Task: estimate the LAK on r²SCAN geometries result for an In atom (bonded to 5 O; to 6 O without the defect; 2.58 Å from the defect) at an O vacancy holding one H (charge +1; as H on metal; the missing O was bonded to 2 In, 1 Ga and 1 Zn; nearest metals Ga at 1.6 Å, Zn at 2.0 Å, In at 2.2 Å, In at 2.6 Å and Zn at 3.3 Å) in InGaZnO4 (amorphous, quench rate = 3 K/ps) (remark: such values missed their lab check, which had only other elements; a learned potential made the glass).
Answer: ¹¹⁵In NMR quadrupolar coupling parameter C_Q -260 MHz